Calculated properties

According to DFT-PBE, Al4 Co4 Ga4 Zr1 (#139) has a formation energy of -0.4 eV per atom.